In2Se3 (indium selenide) (No. 164) | r²SCAN+rVV10 | magnetic moment: 0.00 μ_B/atom